At the PBEsol on HSE06 geometries level, the Be_Ga-B_Ga complex in wurtzite gallium nitride (charge 0, spin 1/2, about Cs symmetry, nucleus: Ga with 4 N at 1.95 Å, 4.5 Å from the atom with the most spin, mean of 2 alike) shows a ⁶⁹Ga quadrupole coupling constant of 1.98 MHz and an integrated spin magnetization in the atom's Voronoi volume of 0.001 electrons.